{"formula": "breaking of the Si–N bond of SiF2-NH by a water molecule with the aid of H3PO4 in aqueous medium (silicon nitride modeled as the ring cluster SiF2NH(SiH2NH)2)", "case": "associative attack at 1 molar etchant, with 3 more water molecules included explicitly", "xc": "ωB97M-V/SMD//B3LYP-D4", "remark": "this method missed its lab check; the vibrations don't confirm a saddle", "electronic energy of the Si–O bond-forming first transition state with respect to the separated reactants [kJ/mol]": -30.6}
{"formula": "oxidation of the Ge–Si bond in SiGe (modeled by the cluster GeH(SiH3)2-SiH3) by H2O2 combined with HF in aqueous solution", "case": "3 extra explicit H2O, preassociated etchant at 1 mol/L, multistep oxidation", "xc": "ωB97M-V/SMD//B3LYP-D4", "remark": "this method missed its lab check; no saddle was found, so a constrained structure stands in for it", "relative electronic energy of TS1 (Si–O formation and H transfer, separated reactants set to zero) [kJ/mol]": 54.6}